crystal	symmetry	system	expt.	theory	remark	result
fluorite-type PtSn₂	-	-	-	GW (G0W0@PBE)	-	D(E) averaged from about 0.2 eV below to about 0.2 eV above E_F 0.338 states/eV per atom; average Fermi velocity 8.592 10⁵ m/s
GaVO4	Cmcm	-1.5% uniaxial strain along [100]	-	r2SCAN meta-GGA	-	strain energy per atom 1.804 meV per atom; stress along the uniaxial loading direction (positive for tension) -3.253 GPa
ferroselite (FeSe₂)	-	-	-	GW (G0W0@PBE)	-	calculated minimum direct band gap 0.944 eV
Nb₁₆CuPt	Cmmm	(010) in-plane biaxial strain of +0.8%	-	r2SCAN meta-GGA	-	maximum first-shell Pt–neighbour separation r_max 2.833 Å; strain component in the direction normal to (010) -0.965 %
cubic PbZrO₃	Pm3̄m	-	-	GW (G0W0@r²SCAN)	-	calculated band gap 2.81 eV
NiAuAgIn₂	P3m1	-	-	DFT (PBEsol)	-	mean atomic volume 18.6 Å^3/atom
RbTaBr6	R-3m	on the lattice of RbTaCl6	-	r2SCAN meta-GGA	-	m_e* 0.94 m_0
Lu3CuSiSe7	P63	on the lattice of La3CuSiSe7	-	DFT (PBEsol)	-	orientationally averaged effective hole mass (harmonic average) 0.918 m_0
FeCdSn5	Ama2	-	-	PET-OMat-S (machine-learned potential)	-	ΔE_f 0.08 eV/atom
TlNO2	P3121	+2.4% biaxial strain in the (0001) plane	-	DFT (PBEsol)	doubtful	orientationally averaged effective hole mass (harmonic average) 1.462 m_0
CoRhCl₆	R3̄	under 3 GPa	-	r2SCAN meta-GGA	-	cell length a 5.811 Å; lattice parameter c 15.69 Å; density 4.066 g/cm^3; mean nearest-neighbor separation 2.327 Å; minimum first-shell distance around Co 2.360 Å; maximum first-shell Co–neighbour separation r_max 2.360 Å
Mg₂MnAs₂O₈	P1̄	-	-	DFT (PBEsol)	-	density 3.919 g/cm^3; mean nearest-neighbor separation 1.779 Å; cell length a 5.287 Å; unit-cell edge length b 5.296 Å; lattice parameter c 6.600 Å; average nearest-neighbor distance at the 4-coordinate Mn site 2.074 Å
HfZr3O8	I-42m	+0.75% biaxial strain in the (100) plane	-	r2SCAN meta-GGA	-	onset energy of strong light absorption (abs. coeff. 10/μm) 5.037 eV; R at 589 nm 15.17 %; refractive index at 589 nm 2.276; 589 nm extinction coefficient 0.000; refractive index at 193 nm 2.975; 193 nm extinction coefficient 1.006
stannite Cu₂ZnSiS₄	-	(110) in-plane biaxial strain of -1.6%	unstrained Cu2ZnSiS4 (orthorhombic, wurtzite-derived, Pmn21): band gap = 3.04 eV	HSE06 hybrid DFT	-	calculated band gap 2.53 eV
LaFCl₂	P6₃/mmc	(0001) in-plane biaxial strain of -0.8%	-	rev-vdW-DF2	-	calculated minimum direct band gap 4.401 eV
Na2OsCl6	R-3	-1% biaxial strain in the (0001) plane	-	optPBE-vdW	-	magnetic moment 0.22 μ_B/atom